First-principles data

According to DFT (r2SCAN), an O atom (bonded to 1 In, 1 Ga and 1 Zn; 2.73 Å from the defect) at an O vacancy (charge +2; the missing O was bonded to 2 In, 1 Ga and 1 Zn; nearest metals Ga at 2.1 Å, In at 2.2 Å, In at 2.7 Å, Zn at 2.9 Å and Ga at 3.1 Å) in a-InGaZnO<sub>4</sub> at a low density of 4.75 g/cm³ (remark: not checked against measurements; a learned potential made the glass; includes a lasting rearrangement of the glass; without the cell's charged background, about 0.2 eV higher per unit of positive charge; with the core hole its sign may differ) has a ΔE<sub>B</sub>(O 1s, initial state) with respect to the pristine-film O average of 0.31 eV and a ΔE<sub>B</sub>(O 1s, initial state) with respect to the same site in the defect-free cell of 0.33 eV.